First-principles data

| crystal | case | functional | remark | average distance from As to its nearest neighbors [Å] | shortest As nearest-neighbor distance [Å] | maximum nearest-neighbor (NN) distance d_max of As [Å] | shift of As away from its nominal lattice site [Å] | average nearest-neighbor distance of the replaced atom in the undoped crystal [Å] | average relative change in lattice parameter for an unconstrained cell [%] |
|---|---|---|---|---|---|---|---|---|---|
| β-Ga2O3 (space group C2/m) doped with 6.3×10²⁰ cm⁻³ As substituting for 1.67% of the Ga | supercell with periodic neutral dopants, first shell 6 O, lattice vectors of the undoped host (r2SCAN), mirror (m) site symmetry | DFT (r2SCAN) | not checked against measurements; another form is close in energy, and other methods may prefer it | 2.130 | 1.917 | 2.365 | 0.11 | 1.998 | 0.185 |